compound & system & method & remark & net Nb growth per cycle (200 °C) [atoms/nm²] & net Si growth per cycle (200 °C) [atoms/nm²] & net Nb growth per cycle (300 °C) [atoms/nm²] & net Si growth per cycle (300 °C) [atoms/nm²] \\
\hline
thermal ALD cycle Nb(CH$_3$)$_3$Cl$_2$ → purge → Si$_2$H$_6$ → purge for NbSi$_2$ on the Si-terminated (10$\bar{1}$2) surface of NbSi$_2$ & doses: 10 Pa for 2 s then 100 Pa for 10 s, with 5 s purges & a mean-field microkinetic model on rev-vdW-DF2 (worse than guessing on published processes) & this model missed its lab check; the model has no sink for the precursor's carbon, so any that stays limits growth; some by-products' volatility is assumed; saturation is unsure, as dense layers rebuild the surface; no growth of NbSi2, with solid C favoured; that may be false, as this functional puts deposition too far uphill & 0.00 & 0.00 & 0.00 & 0.00 \\